Crystal; Space group; Theory; Result
Be2HgSe4Zn; P3m1; r2SCAN; hole mass (harmonic mean over directions) 0.379 m_e
NbV; Cmmm; r²SCAN+D3(BJ)-ATM; volume 15.6 Å³/atom
Mo2S7SeTa2; P3m1; rVV10; volume 19.5 Å³/atom
Pb2AlNbO6; Fm-3m; PBEsol; bulk modulus 185 GPa